Within optB88-vdW//rev-vdW-DF2, the reaction N2H4* → NH2NH* + H* on Ru(0001) precovered with 1.3 COD per nm² (1.59 nm² cell, cod: 1,5-cyclooctadiene) (remark: not checked against measurements) is found to have a reaction energy (each species adsorbed separately) of -0.84 eV.

decomposition of surface-bound SiH2OC(CH3)(CHC(CH3)(O)) to adsorbed acetylacetonate and adsorbed SiH2 on iridium (100) (acac: acetylacetonate) was studied in optB88-vdW//rev-vdW-DF2 (remark: not checked against measurements), where its reaction energy (each species adsorbed separately) equals 0.06 eV.

Within optB88-vdW//rev-vdW-DF2, the reaction Mo(cyclo[CCHCHCHCH])* → Mo* + cyclo[CCHCHCHCH]* on Mo/Si-terminated tetragonal MoSi2(110) (remark: this method puts whole depositions too far uphill) is found to have a reaction energy (each species adsorbed separately) of 1.37 eV.

the reaction CH3NC(CH2)NCH2* → CH3NC(CH2)N* + CH2* on Al/Cu-terminated θ-CuAl2(101) was studied in optB88-vdW//rev-vdW-DF2 (remark: not checked against measurements), where its reaction energy (each species adsorbed separately) equals -0.32 eV.

The etch step (*O)3Si(OH) + HF(g) + NH3(g) → (*O)2SiF(OH) + *OH + NH3(g) (HF breaking the Si-O back bond, with NH3 as the proton's relay) on amorphous SiO2 with 4.1 OH per nm² (at a site where one Si atom starts bonded to O at 1.59, O at 1.61, O at 1.64, O at 1.65 Å, 1.45 nm² cell) was studied in ωB97M-V//r2SCAN+rVV10 (remark: not checked against measurements; one patch of a glass that a learned potential made; one site of one small amorphous model; the surface is metastable, as it has a lower form), where its reaction energy (from the separated reactants to the separated products) equals -1.29 eV, its reaction energy (from the separated reactants to the separated products, at the best site found) equals -1.39 eV, its reaction energy (from the separated reactants to the adsorbed products, before desorption) equals -2.10 eV and its desorption energy of the gaseous product equals 0.81 eV.

The etch step (*Ge)(*GeF)2GeF + F(g) → (*GeF)2GeF2 + *Ge• (F• breaking the Ge-Ge back bond) on mono-F-terminated Ge(110), one F per top-layer Ge (1.36 nm² surface cell) was studied in r2SCAN+rVV10 (remark: not checked against measurements), where its reaction energy (from the separated reactants to the product) equals -3.03 eV.

The reaction La-O + HBr → La-Br + H-O of one molecule with one La-O bond in amorphous LaAlO3 (at one 2.32 Å bond picked for a low product, with the attacked La bonded to 6 O, and the leaving O to 4 La at angles of 108°, 112° and 126° to the bond) was studied in r2SCAN+rVV10 (remark: this method missed its lab check on reaction energies; a learned potential made the glass; other bonds change too; the search is unsure in glasses with a metal; the molecule falls apart with no barrier; the attacked bond doesn't fully break), where its reaction energy (from the free gas and the empty glass, negative if favourable) equals -1.29 eV.

the elementary step Si3H8* → SiH3SiH2SiH2* + H* on the Si termination of Mo3Si(110) at 5.9 nm⁻² I precoverage (surface cell area 1.35 nm²) was studied in rev-vdW-DF2 (remark: not checked against measurements; it may split as it lands), where its reaction energy (each species adsorbed separately) equals 0.38 eV.

Within rev-vdW-DF2, the dissociation of adsorbed SiF2CH3 into adsorbed SiFCH3 and F on Ni/Si-terminated NiSi(010) (b < a < c setting) (remark: not checked against measurements) is found to have a reaction energy (each species adsorbed separately) of -0.39 eV.

The reaction C-C + HBr → C-Br + H-C of one molecule with one C-C bond in a-C:H with a hydrogen content of 36 at.% (simulation cell C96H54) (typical single bond, r = 1.57 Å, attacked C (1 H, 3 C), leaving C (4 C, at 98°, 104° and 121° to the bond)) was studied in rev-vdW-DF2 on r2SCAN+rVV10 geometries (remark: the same calculation in r2SCAN+rVV10 missed its lab check on reaction energies; the glass is a bond-switching model; the product is barely a minimum), where its reaction energy (from the free gas and the empty glass, negative if favourable) equals 4.04 eV.

Within PBE0-D3(BJ) on r2SCAN+rVV10 geometries, the reaction Si-O + HCl → Si-Cl + H-O of one molecule with one Si-O bond in amorphous SiO_x (x = 1.75) in a supercell of composition Si40O70 (at one 1.64 Å bond picked for a low product, with the attacked Si bonded to 3 O and 1 Si, and the leaving O to 2 Si at an angle of 139° to the bond) (remark: the same calculation in r2SCAN+rVV10 missed its lab check on reaction energies; the glass is a bond-switching model) is found to have a reaction energy (from the free gas and the empty glass, negative if favourable) of -0.33 eV.

Within rev-vdW-DF2, the reaction NH* → H* + N* on Al-terminated D023-ZrAl3(110) (remark: not checked against measurements) is found to have a reaction energy (each species adsorbed separately) of 0.23 eV.

Within RPBE//rev-vdW-DF2, the bond-breaking step N2O* → NO* + N* on chlorine-precovered rhodium (111), 6.0 Cl nm⁻² (surface cell area 1.01 nm²) (remark: not checked against measurements) is found to have a reaction energy (each species adsorbed separately) of -0.51 eV.

the reaction Hf(N(CH3)2)3(NH3)(Cp)* → Hf(HN(CH3)2)(N(CH3)2)2(NH2)(Cp)* on Hf/N-terminated HfN(100) was studied in r2SCAN+rVV10//rev-vdW-DF2 (remark: this method puts whole depositions too far uphill), where its reaction energy (each species adsorbed separately) equals -0.89 eV.

The ligand transfer F* + HCOOH → HCOO* + HF, which hands HCOO to a top In atom (originally bonded to 6 F) on InF3(01-12) slab (1.17 nm² surface cell) was studied in RPBE//r2SCAN+rVV10 (remark: not checked against measurements; the product has a lower form), where its reaction energy (from the separated reactants to the separated products) equals 0.38 eV and its desorption energy of the gaseous product equals -0.01 eV.

HCl* → Cl* + H* on Si-terminated tetragonal WSi2(112) with 12.1 preadsorbed F atoms per nm² (surface cell area 1.24 nm²) was studied in r2SCAN+rVV10//rev-vdW-DF2 (remark: not checked against measurements; the surface itself rearranges; the layer rearranges into a higher form than its reference, and a lower one may exist; the layer has a lower arrangement that the search missed; the search may have missed a lower arrangement of the layer; may include a further rebuilding of the surface), where its reaction energy (each species adsorbed separately) equals -1.12 eV.

the surface reaction Al(CH3CH(CH2)CH3)3Cl(ads) → Al(CH3CH(CH2)CH3)3(ads) + Cl(ads) on RuAl(110) with mixed Al/Ru termination was studied in RPBE//rev-vdW-DF2 (remark: this method puts whole depositions too far uphill), where its reaction energy (each species adsorbed separately) equals -0.50 eV.

the elementary step AlH(CH3)Cl* → AlH(CH3)* + Cl* on the Al/Cu-terminated η2-CuAl(001) surface, with cell axes ordered b < c < a was studied in rev-vdW-DF2 (remark: this method puts whole depositions too far uphill), where its reaction energy (each species adsorbed separately) equals 0.05 eV.

the reaction ZrF4* + SiI3* → ZrF3* + SiFI3* on Si-terminated ZrSi2(021) (axes c < a < b) was studied in r2SCAN+rVV10//rev-vdW-DF2 (remark: this method puts whole depositions too far uphill), where its reaction energy (each species adsorbed separately) equals 1.00 eV.

Within RPBE//r2SCAN+rVV10, the reaction BCl2* → BCl* + Cl* (decomposition of an adsorbed fragment; the group's Cl moves to a surface Si atom that is two bonds from its site, and its B atom bonds to a surface Ge atom that is two bonds from its site) at the two atoms of one dimer (Si-BCl2 and Si-Cl) on otherwise clean Si0.5Ge0.5(001)-2×1, strained to the lattice of Si (−2.0%) (2.36 nm² cell) (remark: not checked against measurements; one random arrangement of the alloy) is found to have a reaction energy (to the product, at the best site found) of 0.21 eV.

the elementary step SiH4* → SiH3* + H* on the Si termination of NbSi2(10-12) at 16.9 nm⁻² Nb precoverage (surface cell area 1.53 nm²) was studied in RPBE//rev-vdW-DF2 (remark: not checked against measurements; the surface itself rearranges; the layer rearranges into a lower form than its reference; an adsorbed state may be short-lived; it may split as it lands; the layer is metastable), where its reaction energy (each species adsorbed separately) equals -0.69 eV.

Within RPBE//rev-vdW-DF2, the reaction SiHCl3* → SiHCl2* + Cl* on Co/Si-terminated CoSi(100) precovered with 1.9 (Cp) per nm² (1.56 nm² cell) (remark: not checked against measurements) is found to have a reaction energy (each species adsorbed separately) of -0.88 eV.

Within PBE0-D3(BJ) on r2SCAN+rVV10 geometries, the reaction Ge-O + HCl → Ge-Cl + H-O of one molecule with one Ge-O bond in amorphous GeO2 network (minimum encountered when sampling such bonds) (remark: the same calculation in r2SCAN+rVV10 missed its lab check on reaction energies; a learned potential made the glass; the attacked bond doesn't fully break) is found to have a reaction energy (from the free gas and the empty glass, negative if favourable) of -0.89 eV.

H elimination from adsorbed H2O to adsorbed OH on Si-terminated IrSi(011) (lattice axes b < a < c) carrying 15.3 preadsorbed Si/nm² (surface cell area 1.57 nm²) was studied in rev-vdW-DF2 (remark: not checked against measurements; the surface itself rearranges; the layer is metastable), where its reaction energy (each species adsorbed separately) equals -1.80 eV.

Within r2SCAN+rVV10, the reaction Te (adatom) + P (top layer) → Te (top layer) + P (adatom) (an adatom's exchange into the top layer) on clean (110) surface of GaP (1.25 nm² surface cell) (remark: not checked against measurements) is found to have a reaction energy of 0.58 eV.

Within r2SCAN+rVV10, the reaction Si-O + H2 → Si-H + H-O of one molecule with one Si-O bond in amorphous ZrSiO4 network (mean from a sample of 3 typical bonds) (remark: this method missed its lab check on reaction energies; a learned potential made the glass; the search is unsure in glasses with a metal; at some sites the attacked bond doesn't fully break) is found to have a reaction energy (from the free gas and the empty glass, negative if favourable) of 1.84 eV.

The etch step OH(g) → OH (on the site's own Si and its neighbour Si), with the surface's Si-Si parted (the first reaction of OH• near the Si-Si back bond of (*Si)(*SiH)2Si(OH)) on Si(110), with one H on each top Si atom (1.25 nm² cell) was studied in r2SCAN+rVV10 (remark: not checked against measurements), where its reaction energy (from the separated reactants to the product) equals -2.11 eV.

Within rev-vdW-DF2//r2SCAN+rVV10, the reaction H2O(g) + C2H5* → OH* + C2H6(g) (exchange with a surface group; the molecule's H atom bonds to the surface group's C atom, and the rest of the molecule stays on the surface) at a surface Al atom on otherwise bare AlN(11-20) surface (an adjacent N capped with H, A_cell = 1.07 nm²) (remark: not checked against measurements) is found to have a reaction energy (from the separated reactants to the separated products) of -1.57 eV.

The ligand transfer F* + Si(CH3)4 → CH3* + SiF(CH3)3, which hands CH3 to a top Ga atom (originally bonded to 3 N and 3 F) on GaN(0001), with three F for every four top Ga atoms (1.40 nm² cell) was studied in r2SCAN+rVV10 (remark: not checked against measurements; other bonds change too; the polar slab has an unscreened field), where its reaction energy (from the separated reactants to the separated products) equals -0.74 eV and its desorption energy of the gaseous product equals 0.94 eV.

Within r2SCAN+rVV10//rev-vdW-DF2, the reaction CH3OH* → CH3O* + H* on Mo(110) precovered with 10.7 O per nm² (1.12 nm² cell) (remark: not checked against measurements; the layer rearranges into a lower form than its reference; the layer has a lower arrangement that the search missed) is found to have a reaction energy (each species adsorbed separately) of -1.39 eV.

the reaction C2H2* → 2 CH* on Si/Ti-terminated C54-TiSi2(131) (axes a < b < c) was studied in optB88-vdW//rev-vdW-DF2 (remark: not checked against measurements), where its reaction energy (each species adsorbed separately) equals -0.15 eV.

Within rev-vdW-DF2, the reaction SiH3Cl* → SiH2Cl* + H* on Si-terminated PtSi(011) (axes b < a < c) precovered with 15.8 Si per nm² (1.58 nm² cell) (remark: not checked against measurements; the surface itself rearranges; the layer rearranges into a lower form than its reference; an adsorbed state may be short-lived; the search may have missed a lower arrangement of the layer) is found to have a reaction energy (each species adsorbed separately) of -1.21 eV.